Calculated properties

1. Ag₃TeSeS₂F (Cm, #8): PBEsol (remark: doubtful: the cell and its end members may not have kept one structure) mixing energy relative to Ag<sub>3</sub>TeS<sub>3</sub>F and Ag<sub>3</sub>TeSe<sub>3</sub>F in the R3m structure -4.655 meV per atom